Calculated properties

crystal	space group	case	functional	remark	e²Qq/h of ¹¹⁵In [MHz]	integrated spin magnetization in the atom's Voronoi volume [electrons]
bixbyite diindium trioxide	-	Si dopant on an In site paired with an O interstitial (Si$_{In}$–O$_{i}$), charge +2, spin 1/2, on the In site with 6 O at a mean 2.19 Å, about C1 symmetry, nucleus: In with 6 O at 2.10 to 2.31 Å, 3.22 Å from the atom with the most spin	r2SCAN on HSE06 geometries	-	190	0.001
InGaZnO4	P2/m	F on O's site next to interstitial F, Ga and Zn ordered in rows, charge +2, spin 1, on the O site with 2 Ga and 2 Zn at a mean 1.99 Å, about C1 symmetry, nucleus: In with 6 O at 2.15 to 2.24 Å, 3.08 Å from the atom with the most spin	r2SCAN on HSE06 geometries	the defect's images may have set the spin's place	180	-0.002